DFT results

Cl4TlY [C2/c]; r2SCAN+rVV10 shifted to the HSE06 gap; zero-frequency electronic refractive index: 1.84; ε_inf: 3.38; real refractive index (589 nm): 1.88; zero-frequency electronic birefringence Δn(0): 0.027; Δn at 589 nm: 0.031; constringence: 29
ClI2InPb [Cmcm]; r2SCAN shifted to the HSE06 gap with spin–orbit coupling; zero-frequency electronic refractive index: 2.55; ε_inf: 6.53; real refractive index (589 nm): 2.98; zero-frequency electronic birefringence Δn(0): 0.277; Δn at 589 nm: 0.534; energy at which direct absorption first reaches 1 per micrometre: 2.12 eV
Nb4O15Sr5 [P-3c1]; r2SCAN shifted to the HSE06 gap; zero-frequency electronic refractive index: 2.09; ε_inf: 4.38; real refractive index (589 nm): 2.15; zero-frequency electronic birefringence Δn(0): 0.110; Δn at 589 nm: 0.119; constringence: 27
C14H20N4S [P21]; r2SCAN+rVV10 shifted to the HSE06 gap; zero-frequency electronic refractive index: 1.88; ε_inf: 3.53; real refractive index (589 nm): 2.04; zero-frequency electronic birefringence Δn(0): 0.106; Δn at 589 nm: 0.245; constringence: 4.4
KLuSe2 [R-3m]; r2SCAN+rVV10 shifted to the HSE06 gap; zero-frequency electronic refractive index: 2.28; ε_inf: 5.20; real refractive index (589 nm): 2.41; zero-frequency electronic birefringence Δn(0): 0.114; Δn at 589 nm: 0.153; constringence: 13
CuF6Sr2 [I4/mmm]; r2SCAN shifted to the HSE06 gap; zero-frequency electronic refractive index: 1.54; ε_inf: 2.37; real refractive index (589 nm): 1.56; zero-frequency electronic birefringence Δn(0): 0.063; Δn at 589 nm: 0.086; constringence: 36
CsI6PbV [P1]; r2SCAN+U+rVV10 shifted to the HSE06 gap; zero-frequency electronic refractive index: 2.27; ε_inf: 5.16; real refractive index (589 nm): 2.31; zero-frequency electronic birefringence Δn(0): 0.127; Δn at 589 nm: 0.330; energy at which direct absorption first reaches 1 per micrometre: 1.81 eV
Pb4GeS5 [I4]; r2SCAN+rVV10 shifted to the HSE06 gap; zero-frequency electronic refractive index: 3.77; ε_inf: 14.2; real refractive index (589 nm): 4.63; zero-frequency electronic birefringence Δn(0): 0.254; Δn at 589 nm: 0.447; energy at which direct absorption first reaches 1 per micrometre: 1.04 eV
K4NpPr3S8 [R-3m]; r2SCAN+rVV10 shifted to the HSE06 gap; zero-frequency electronic refractive index: 2.21; ε_inf: 4.87; real refractive index (589 nm): 2.42; zero-frequency electronic birefringence Δn(0): 0.204; Δn at 589 nm: 0.397; energy at which direct absorption first reaches 1 per micrometre: 1.88 eV
O7Si2V2 [Fd-3m]; r2SCAN+U shifted to the HSE06 gap; zero-frequency electronic refractive index: 2.06; ε_inf: 4.26; real refractive index (589 nm): 2.11; constringence: 29; energy at which direct absorption first reaches 1 per micrometre: 3.84 eV; calculated excess of the optical onset over the energy gap: 0.20 eV
Pa(SO4)2Cl [P-3m1]; r2SCAN shifted to the HSE06 gap; zero-frequency electronic refractive index: 1.94; ε_inf: 3.75; real refractive index (589 nm): 2.03; zero-frequency electronic birefringence Δn(0): 0.105; Δn at 589 nm: 0.134; constringence: 11
Br6LaPbTl [P-31c]; r2SCAN+rVV10 shifted to the HSE06 gap; zero-frequency electronic refractive index: 1.96; ε_inf: 3.83; real refractive index (589 nm): 2.02; zero-frequency electronic birefringence Δn(0): 0.044; Δn at 589 nm: 0.049; constringence: 21